Calculated properties

r2SCAN on HSE06 geometries predicts that C substituting for Si adjacent to a Na interstitial in quartz (silicon dioxide) [P3221] (charge 0, spin 1/2, about C1 symmetry, nucleus: Si with 4 O at 1.60 to 1.65 Å, 2.65 Å from the atom with the most spin) has a Voronoi spin population of the atom of 0.004 electrons.